Al6NbTi (P4/mmm) was studied in MACE-MPA-0 (machine-learned potential), where its enthalpy of mixing ΔH_mix from the Pm-3m end members TiAl3 and NbAl3 equals -9.672 meV atom⁻¹.